## V3Se4 [P63/m]
r2SCAN meta-GGA results
formation energy per atom: -0.85 eV atom⁻¹

## η-Ti3N2 [R-3m]
DFT (PBEsol) results
cell volume per atom: 10.9 Å3/atom

## SrCaPt2Al6 [Amm2]
DFT-LDA results
DOS near EF (about ±0.4 eV): 0.459 states/eV per atom

## Na3AuIn2 [Fd-3m], neutral indium on the gold site (In_Au), 24 atoms per supercell, pure elements as reference
PET-OMAD-S (machine-learned potential) results
energy of formation: 0.60 eV

## PdAu6Cu [P4/mmm], neutral copper on the palladium site (Cu_Pd), 32-atom host supercell
r2SCAN meta-GGA results
DOS near EF (about ±0.4 eV): 0.290 states/eV per atom

## HfZr4Se10 [C2/m]
SCAN+rVV10 results
remark: doubtful: it includes the strain energy of another functional's geometry
formation energy per atom: -1.51 eV atom⁻¹

## YSc3Al3N7 [Cm], neutral aluminum-site vacancy (V_Al) (site 3 of 3), 42-atom host supercell
DFT-LDA results
remark: doubtful: the moment doesn't fit the electron count, so bands are partly filled on this k-mesh
total spin magnetic moment of the cell: 1.9 Bohr magnetons
largest local magnetic moment (spin contribution): 0.344 Bohr magnetons

## delafossite PtCoO2, substitutional lithium impurity at the cobalt site (Li_Co), substituted fraction x = 1/7
HSEsol results
DOS near EF (about ±0.4 eV): 0.203 states/eV per atom

## CaGa2Al2 [P4/nmm], (100) surface, 8.6 Å film
r²SCAN+rVV10 results
work function φ: 4.04 eV

## Li2Ta5NbO16 [Pc]
PBEsol+DMFT results
largest paramagnetic-state d-shell local moment at long times: 0.040 Bohr magnetons
maximum equal-time d-shell moment: 1.361 Bohr magnetons

## Mn3Pt [Pm-3m], substitutional ruthenium impurity at the manganese site (Ru_Mn), dopant: Ru, 16.7%
r2SCAN meta-GGA results
remark: doubtful: the cells may be in different spin or electronic states, so their differences needn't come from the stated change
total spin magnetic moment of the cell: 17.26 Bohr magnetons

## Ti4W (001) surface [P21/m], thickness t = 6.9 Å
SevenNet-0 (machine-learned potential) results
surface formation energy: 2.26 J m⁻²

## IrPdGe2 (100) surface [Pmn21], thickness t = 10.9 Å
r²SCAN+SOC results
work function φ: 4.70 eV

## MgTi4SnC2 [P-6m2], substitutional antimony impurity at the tin site (Sb_Sn), substituted fraction x = 1/4
HSE06 hybrid DFT results
DOS near EF (about ±0.4 eV): 0.360 states/eV per atom

## CaAlSiH (11-20) surface [P3m1], thickness t = 6.2 Å
HSE12 results
electron affinity χ: 3.54 eV

## BiInO3 (010) surface [Pna21], thickness t = 11.3 Å
HSE06 hybrid DFT results
calculated lowest direct bandgap: 3.772 eV